Calculated properties

According to r2SCAN-D4/SMD//B3LYP-D4, the aqueous cleavage of the Mo-O bond of MoO2(OH)-OMoO2OH (a cluster model of MoO3) by acetic acid (3 further explicit waters, etchant at 1 mol/L, a path on which the metal first binds the new group) (remark: this method missed its lab check; the change with temperature is unreliable; the metal has fewer neighbors than in many solids, so may react far more easily than its film; the metal may hold too few waters; ωB97M-V's barriers on metals are below measured ones; forms with a further bridge, which can be much lower, were left out) has a log10 of the Eyring rate constant per bond (s⁻¹) at 80 °C and 1 M etchant of 7.7.